Formula & Symmetry & System & Theory & Remark & Isotropic hyperfine parameter a for ²⁷Al [MHz] & b(²⁷Al) = (A_∥ − A_iso)/2 [MHz] \\
\hline
wurtzite AlN & P6₃mc, hexagonal & Zr(Al)–Mg(Al), charge -1, spin 1/2, about Cs symmetry, nucleus: Al with 4 N at 1.86 to 1.91 Å, 3.3 Å from the atom with the most spin, mean of 2 alike & DFT-HSE06 & the isotropic part lacks core polarization & 11.3 & 1.21 \\
alpha-Al₂O₃ & - & N(O)–Mg(Al), charge -1, spin 1/2, about C1 symmetry, nucleus: Al with 1 N at 1.88 Å and 5 O at 1.88 to 1.97 Å, 1.88 Å from the atom with the most spin & DD-PBE0 on HSE06 geometries & the isotropic part lacks core polarization & -27.1 & 1.47 \\